Calculated properties

bilayer of α-In2Se3 (fourfold side up) on α-In2Se3 (fourfold side down) midway between AbBcA BaCcB and AbBcA CbAaC stacking, under +4% biaxial strain, stacking listed bottom to top, anions in uppercase
functional: optB86b-vdW
remark: not checked against measurements; rough, as the gap is nearly or fully closed; sensitive to the choice of valence shells
stacking energy ΔE_stack relative to the AbBcA BaCcB registry: 31.75 meV per unit cell
vertical distance between the nearest atomic planes of adjacent layers: 2.957 angstrom

CCHCC(ads) → CHC(ads) + C2(ads) on Co(0001)
functional: rev-vdW-DF2
remark: this method missed its lab check
activation energy from the adsorbed reactant: 1.18 eV

gaseous ZnEt2(py), py: pyridine
functional: PBE0-D3(BJ)
μ: 4.87 D
HOMO eigenvalue: -5.86 eV
calculated HOMO–LUMO gap: 4.31 eV
ZPVE: 575.6 kJ/mol
molar entropy under standard conditions of pressure, 298 K: 492 J/(mol K)
harmonic wavenumber of the most intense infrared absorption: 3011 cm^-1

gas-phase reaction SiMe(OMe)3 + HF → SiMeF(OMe)2 + MeOH
functional: transition-state theory on PBE0-D3(BJ)
remark: not checked against measurements; the barrier from the reactants' complex may be much higher
log10 k_eff (s⁻¹) per molecule at 100 Pa co-reactant pressure and 200 °C: -4.0
log10 k_eff (s⁻¹) per molecule at 100 Pa co-reactant pressure and 300 °C: -2.9
log10 k_eff (s⁻¹) per molecule at 100 Pa co-reactant pressure and 400 °C: -2.2

uncovered (111) face of iridium, Hf atom (bonded to 3 N and 5 C) of intact adsorbed HfCp(NMe2)3, 0.98 nm⁻² coverage
functional: r2SCAN+rVV10
smallest bonded Hf–N distance: 2.16 angstrom
maximum Hf–N bond length: 2.17 angstrom
smallest bonded Hf–C distance: 2.63 angstrom
maximum Hf–C bond length: 2.67 angstrom
z − z(top heavy atom of the adsorbate-free surface): 2.8 angstrom

SiCl2I2 adsorbed on Si-terminated ZrSi2(021) (axes c < a < b)
functional: r2SCAN+rVV10//rev-vdW-DF2
remark: the same calculation in rev-vdW-DF2 missed its lab check on binding energies
ΔG_ads (harmonic approximation, 200 °C, 10 Pa): 0.63 eV
ΔG_ads (harmonic approximation, 300 °C, 10 Pa): 0.87 eV
ΔG_ads (harmonic approximation, 400 °C, 10 Pa): 1.12 eV

c-Si, (C_Si + Va_Si) complex, most stable geometry for each charge state
functional: HSE06
V_rel (q = -1, E_F = VBM): -32.6 Å³
relaxation volume in charge state -1 with the Fermi level at the conduction band minimum: -29.8 Å³
minimum dE_f/dε over defect orientations for biaxial tensile strain in the (001) plane, q = -1, E_F at the VBM: 199 meV/%
max. slope of formation energy vs. (001) biaxial tensile strain across orientational variants of the defect, q = -1, E_F = VBM: 354 meV/%
dE_f/dε for uniaxial stress ∥ [110] (ε > 0 in tension, q = -1, E_F = E_VBM, min. over orientations): 24 meV/%
max ∂E_form/∂ε for [110] uniaxial stress, tension positive, maximum taken over orientations, charge state q = -1, ε_F = VBM: 307 meV/%

Rh(PF3) adsorbed on Rh(211)
functional: optB88-vdW//rev-vdW-DF2
remark: the same calculation in rev-vdW-DF2 missed its lab check; some starts fell apart, so it may be short-lived
ΔE_f [Rh(s), HF(g), PH3(g), H2(g) reference]: -2.96 eV

CH3I adsorbed on the Si/Ti-terminated Ti5Si3(0001) surface
functional: r2SCAN+rVV10//rev-vdW-DF2
remark: the same calculation in rev-vdW-DF2 missed its lab check; run without spin, with rev-vdW-DF2's change with spin added; the program warned about an electronic state; some starts fell apart, so it may be short-lived
adsorption energy (negative values indicate binding): -1.28 eV
formation energy relative to CH4(g), HI(g) and H2(g): -0.55 eV

C vacancy near the SiO2/4H-SiC interface, with SiO2 on both polar faces, 3.1 Å into the 4H-SiC from interface 2, the C face, (000-1), of 4H-SiC against SiO2, at a site bonded to 4 Si, Fermi level at the VBM of 4H-SiC, against graphite
functional: r2SCAN
remark: one site in one model; not checked against measurements
E^f (q = +2): 2.37 eV
E^f (q = +1): 3.24 eV
E^f (q = -1): 6.35 eV
E^f (q = -2): 8.81 eV

amorphous SiO2 with 4.1 OH per nm², reaction [C2H3O2]* + HfCp(NMe2)3 → NMe2* + [C2H3O2]Hf(C5H5)(NMe2)2 (HfCp(NMe2)3 = (cyclopentadienyl)tris(dimethylamido)hafnium) at a full inhibitor layer of acetic acid (bound by AcOH + OH* → C2H3O2* + H2O; 3.4 per nm²), less one molecule per cell,, 1.45 nm² cell
functional: r2SCAN+rVV10
remark: not checked against measurements; one patch of a glass that a learned potential made; the slab has a lower form
adsorbed-product state energy with respect to the isolated reactants: -0.95 eV

reaction Mo(EtCp)* → Mo(cyclo[C(CHCH3)CHCHCHCH])* + H* on Mo(110)
functional: rev-vdW-DF2
remark: this method puts whole depositions too far uphill
reaction energy with each species adsorbed separately: -0.63 eV

low-density a-InGaZnO4 (ρ = 5.24 g/cm³), O atom (bonded to 1 In and 3 Zn; 2.81 Å from the defect) at an O vacancy holding one H (charge -1; as H on metal; the missing O was bonded to 2 Ga and 1 Zn; nearest metals Ga at 1.4 Å, Ga at 1.4 Å, Zn at 1.9 Å, Ga at 3.8 Å and In at 3.8 Å)
functional: r2SCAN
remark: not checked against measurements; a learned potential made the glass; metals trap two of the electrons, and in HSE06 such forms are almost never as stable as charge +1; without the cell's charged background, about 0.2 eV higher per unit of positive charge; with the core hole its sign may differ
initial-state ΔBE(O 1s) vs. the O mean in the defect-free film: 0.10 eV
initial-state O 1s core-level binding energy shift relative to the same atom in the defect-free structure: -0.23 eV

clean (-111)-oriented monoclinic HfO2 surface, Ga atom (bonded to 3 C, and to O of the surface) of intact adsorbed GaEt3, 0.76 nm⁻² coverage
functional: HSE06 ΔSCF on r2SCAN+rVV10 geometries
remark: not checked against measurements
core-level Ga 2p3/2 binding-energy shift (relative to Ga bonded to 3 C in gaseous GaEt3): -1.69 eV

4H hexagonal CaSnO3, stress-free, space group P31c
functional: r2SCAN+rVV10
remark: not checked against measurements; the 4H hexagonal cell's phonons weren't tested
smallest unit-cell parameter: 5.591 angstrom
second-largest lattice parameter: 5.591 angstrom
largest of the lattice constants a, b and c: 9.962 angstrom
volume per formula unit: 67.42 Å³
greatest distance of any atom from its ideal site: 1.17 angstrom

amorphous 4:2:3 indium-gallium-zinc oxide, In atom (with a share of the trapped electrons; neighbours O at 2.07, 2.09, 2.13 and 2.61 Å; nearest metal In at 2.75 Å; 3.02 Å from the defect) at interstitial H (charge -1; as a hydroxyl; nearest metals In at 2.6 Å, In at 2.7 Å, In at 3.0 Å, Zn at 3.0 Å and In at 3.2 Å)
functional: HSE06 on r2SCAN geometries
remark: such values missed their lab check, which had only other elements; a learned potential made the glass; metals trap two of the electrons, and in HSE06 such forms are almost never as stable as charge +1; the sign means little, as η is near 1
¹¹⁵In quadrupolar coupling constant C_Q: -198 MHz
quadrupolar asymmetry parameter η_Q: 0.91

the reaction CH3CCHCCH3* → CH3CCHCCH2* + H* on Al-terminated RuAl(100)
functional: optB88-vdW//rev-vdW-DF2
remark: the same calculation in rev-vdW-DF2 missed its lab check
activation energy from the adsorbed reactant: 1.24 eV

CoCp(CO)2 adsorbed on hydroxylated anatase TiO2(001), with 4.7 terminal OH per nm², molecular adsorption, coverage 0.78 nm⁻²
functional: rev-vdW-DF2//r2SCAN+rVV10
remark: not checked against measurements; the real surface's reconstruction is left out
E_ads (negative for stable adsorption): -0.64 eV

free-standing (111) slab of polar orthorhombic (Pca21) Hf0.5Zr0.5O2 with 5 cation layers, P ∥ c, alt. Hf/Zr planes, O swapped for NH on both sides, 4 per side per 45 Å²
functional: LDA on r2SCAN+rVV10 geometries
remark: not checked against measurements; sensitive to the arrangement of H
vacuum level of the positively polarized surface relative to the negatively polarized surface: -1.56 eV

gas-phase dissociation Si2F6⁺ → SiF3⁺ + SiF3, parent molecule: hexafluorodisilane
functional: ωB97M-V//ωB97X-D3(BJ)
remark: not checked against measurements
ΔE_diss(0 K): 1.17 eV

the aqueous cleavage of the Si-O bond of Si(SiH3)3-OH (a cluster model of silicon) by F⁻, 3 further explicit waters, etchant at 1 mol/L, associative path
functional: ωB97M-V/C-PCM//B3LYP-D4
remark: this method missed its lab check; the change with temperature is unreliable
log10(k_Eyring/s⁻¹) per bond at 80 °C with 1 mol/L etchant: -0.1

H abstraction from adsorbed AlH3(N(CH3)3), giving AlH2(N(CH3)3)* + H*, on Al/Co-terminated CoAl(110)
functional: harmonic transition-state theory on optB88-vdW//rev-vdW-DF2
remark: the same calculation in rev-vdW-DF2 missed its lab check on barriers; it probably has a faster way to split
lg(k_fwd/s⁻¹) at 200 °C: 12.9
lg(k_fwd/s⁻¹) at 300 °C: 12.9
lg(k_fwd/s⁻¹) at 400 °C: 13.0
base-10 logarithm of the per-site reverse rate constant in s⁻¹ at 300 °C and unit coverages: 12.0
log10 of the reactive sticking coefficient at 300 °C: 0.0

gaseous TaCl4(NEt2), name: tetrachloro(diethylamido)tantalum
functional: ωB97X-D3(BJ)
stockholder (Hirshfeld) charge on Ta: 0.63 e
lowest Cl Hirshfeld atomic charge: -0.19 e
most positive Hirshfeld charge on a single Cl atom: -0.17 e
Hirshfeld charge on the NEt2 ligand: 0.09 e

the gas-phase dissociative ionization e⁻ + MnI(CO) → Mn(CO) + I⁺ + 2 e⁻
functional: CCSD(T)//ωB97X-D3(BJ)
remark: not checked against measurements; includes a large, rough spin-orbit shift; spin-contaminated; a ligand is only loosely held, with no true bond
thermodynamic threshold energy at 0 K: 12.80 eV